Calculated properties

[PBEsol] PdAu2Hg (space group P4/mmm): electron-phonon resistivity at 300 K along the direction of highest conductivity = 3.78 uOhm cm, ratio of the largest to the smallest principal resistivity = 2.57, phonon-limited electrical resistivity at 77 K from the Ziman formula = 1.00 uOhm cm, phonon-limited (1/ρ)(dρ/dT) at T = 300 K = 0.34 % per K, electron mean free time in the Drude model at 300 K = 31.9 fs, plasma frequency (PBEsol) = 5.69 eV
[linear response in PBEsol] La6YTh (space group P4/mmm): electron-phonon coupling constant λ = 1.52
[r2SCANh] BaCa2Bi2 (space group P-3m1): computed VBM–CBM gap = 1.86 eV
[r2SCAN+rVV10] BaZrSe3 (space group Cmc21): ρ = 5.47 g cm⁻³, formation energy with respect to competing phases = 74 meV per atom, E_coh = 5.15 eV per atom
[PBEsol] CaAlGe (space group P-6m2): magnetization M = 0.00 Bohr magnetons per atom
[HSE06] SrGa2S4 (space group I-4): computed VBM–CBM gap = 4.02 eV; vs experiment: SrGa2S4 (orthorhombic, Fddd): band gap = 4.4 eV
[r2SCAN+rVV10] Ca3Mg (space group Pm-3m): atomic volume = 36.4 Å^3/atom
[HSE06] Zr2CSe2 (space group P-3m1): computed VBM–CBM gap = 0.00 eV
[r2SCAN+rVV10] Au2BrCl (space group P42cm): computed VBM–CBM gap = 1.91 eV
[the Bethe-Salpeter equation (on r2SCAN's bands)] KP2N3F2 (space group Pnc2), gap: G0W0: BSE binding energy of the lowest singlet exciton = 1.127 eV, energy offset ΔE of the lowest optically bright exciton from the lowest singlet state = 0.000 meV, offset above S1 of the lowest singlet exciton that is not optically dark = 0.000 meV, total oscillator strength of the first bright excitonic transition = 2.40 per nm³, oscillator strength of the first bright exciton along its strongest polarization direction = 7.2 per nm³, energy of the lowest singlet exciton relative to the lowest triplet = 192.2 meV
[r2SCAN] K4H (space group P-3m1): r2SCAN resistivity of a square wire of width 8 nm at 300 K = 24.3 uOhm cm
[r2SCAN+D4] Y2Cl3 (space group C2/m): atomic volume = 25.9 Å^3/atom